Task: estimate the rev-vdW-DF2 result for a neutral Si-on-Ge antisite defect (Si_{Ge}) (next to 1 Ge, 2 Si and 1 Sn) in ordered Sn0.0625Ge0.125Si0.8125 (space group Cm, no. 8) (32-atom cell, from the pure elements) (remark: doubtful: it includes the strain energy of another functional's geometry).
Answer: defect formation enthalpy ΔH_f -0.05 eV

Q: What does PET-OMat-S (machine-learned potential) give for a neutral Al-on-Hf antisite defect (Al_{Hf}) (12-fold site) in Hf6MoAl (space group C2/m, no. 12) (32-atom cell, from the pure elements)?
A: The defect formation enthalpy ΔH_f is -0.81 eV.

Task: estimate the optB86b-vdW result for a neutral Ge vacancy in SnGeSi6 (space group Pmm2) (32-atom cell, from the pure elements) (remark: doubtful: it includes the strain energy of another functional's geometry).
Answer: defect formation enthalpy ΔH_f 3.18 eV

Q: What does HSE06 give for a neutral Sn interstitial (Sn_{i}) in BaSn2O3 (space group Pnna, no. 52) (24-atom cell, from the pure elements) (remark: doubtful: it includes the strain energy of another functional's geometry)?
A: The defect formation enthalpy ΔH_f is 3.20 eV.